Simulation summary

compound  symmetry  case  measured  theory  remark  result
GeSe$_{2}$  #136  -  GeSe2 (amorphous): optical gap = 2.24 eV (298 K, approximate)  hybrid DFT (HSE06)  -  theoretical bandgap 0.0 eV
Hf$_{4}$GeC$_{3}$  #221  -  -  DFT (LDA)  -  bulk modulus B$_{0}$ 216 GPa
K$_{4}$SiCN$_{4}$  #12  -  -  DFT-PBEsol  doubtful  directionally averaged hole effective mass (harmonic mean) 3.553 mₑ
Ag3TlTiS4  P-43m  -  -  vdW-DF-cx  -  average volume per atom 25 Å^3/atom
tantalum niobium boride TaNb$_{2}$B$_{6}$  #166  -  -  RPA@r2SCAN  -  heat of formation -0.7 eV atom⁻¹
BaSr$_{5}$Se$_{3}$Te$_{3}$  #8  -  -  optB88-vdW  doubtful: it includes the strain energy of another functional's geometry  heat of formation -2.0 eV atom⁻¹
intermetallic Ba$_{2}$RuRhPb$_{2}$  #115  -  -  DFT (r2SCAN)  -  average volume per atom 30 Å^3/atom
Ga3AsSb2  P3m1  at 4 GPa  -  hybrid DFT (HSE06)  -  average volume per atom 25 Å^3/atom